Calculated properties

Q: What does r2SCAN+rVV10 give for NaLaI₄ (space group P2/m)?
A: The formation enthalpy is -1.61 eV per atom.

Q: What does r2SCAN give for Zr5B2Te (space group I4/mcm)?
A: The formation enthalpy is -0.59 eV per atom.

Task: estimate the r2SCAN result for K₅PoO₆ (space group C2/m).
Answer: formation enthalpy -1.32 eV per atom

Task: estimate the r2SCAN+U result for Ba₂MgMo₄O₁₀(SeO₃)₄ (space group P1).
Answer: formation enthalpy -1.83 eV per atom

Q: What does r2SCAN give for TaNbGaC (space group P6₃mc)?
A: The formation enthalpy is -0.59 eV per atom.

Task: estimate the r2SCAN result for Hf₃Ga₄ (space group Cmcm).
Answer: formation enthalpy -0.52 eV per atom

Task: estimate the r2SCAN result for La₂MgAu₄Ga₃ (space group P4̄m2).
Answer: formation enthalpy -0.74 eV per atom

Task: estimate the r2SCAN result for Cu₃GeBr₂F₆ (space group C2/m).
Answer: formation enthalpy -1.62 eV per atom

Q: What does r2SCAN give for Tb₃CrSe₆ (space group Pnnm)?
A: The formation enthalpy is -1.85 eV per atom.

Task: estimate the r2SCAN+U result for Mn₄SnO₈ (space group C2/m).
Answer: formation enthalpy -1.91 eV per atom

Q: What does r2SCAN give for Sr₂Ca₂Zn (space group I4/mmm)?
A: The formation enthalpy is -0.07 eV per atom.

Task: estimate the r2SCAN+U result for AgVO(AsO₄) (space group P2₁/c).
Answer: formation enthalpy -1.63 eV per atom

Task: estimate the r2SCAN result for Sc₃MgCo₈ (space group R3m).
Answer: formation enthalpy -0.22 eV per atom

Task: estimate the r2SCAN result for YPd6Au6 (space group Immm).
Answer: formation enthalpy -0.29 eV per atom

Q: What does r2SCAN give for HfRhPtGa (space group I4̄m2)?
A: The formation enthalpy is -0.97 eV per atom.

Task: estimate the r2SCAN result for U₃Cu₃Sn₄ (space group I4̄3d).
Answer: formation enthalpy -0.25 eV per atom

Task: estimate the r2SCAN result for ErPt₂Si₂ (space group I4/mmm).
Answer: formation enthalpy -1.08 eV per atom

Task: estimate the r2SCAN+rVV10 result for C22H18CdN8O8 (space group P-1).
Answer: formation enthalpy -0.17 eV per atom

Q: What does r2SCAN give for La₂Rh₄GaP₃ (space group P4̄m2)?
A: The formation enthalpy is -1.14 eV per atom.

Task: estimate the r2SCAN+rVV10 result for Cs₂Cu₂ZrSe₄ (space group C222).
Answer: formation enthalpy -1.17 eV per atom

Task: estimate the r2SCAN+rVV10 result for TlAgCu2Br4 (space group I222).
Answer: formation enthalpy -0.47 eV per atom

Q: What does r2SCAN give for RhAgZn6 (space group Pmm2)?
A: The formation enthalpy is -0.19 eV per atom.

Task: estimate the r2SCAN result for CaCuF₄ (space group Pnc2).
Answer: formation enthalpy -2.98 eV per atom

Task: estimate the r2SCAN result for HfZrMnRh (space group F4̄3m).
Answer: formation enthalpy -0.42 eV per atom

Task: estimate the r2SCAN result for SrPdAgSb₂ (space group P4/nmm).
Answer: formation enthalpy -0.69 eV per atom

Q: What does r2SCAN give for CdP2O6 (space group C2/c)?
A: The formation enthalpy is -2.17 eV per atom.

Task: estimate the r2SCAN+rVV10 result for La5P4S (space group Immm).
Answer: formation enthalpy -1.99 eV per atom

Task: estimate the r2SCAN result for Ni₂RhCu (space group Cm).
Answer: formation enthalpy 0.04 eV per atom

Q: What does r2SCAN give for Ti₂MnIr₂CuGa₂ (space group P4̄m2)?
A: The formation enthalpy is -0.62 eV per atom.

Q: What does r2SCAN give for TiFe6Ga (space group P4/mmm)?
A: The formation enthalpy is -0.09 eV per atom.

Q: What does r2SCAN give for ScRh₄Al₃ (space group P4/mmm)?
A: The formation enthalpy is -1.16 eV per atom.

Task: estimate the r2SCAN result for Cs₄Pa₃Si₄O₁₇ (space group C2/m).
Answer: formation enthalpy -3.19 eV per atom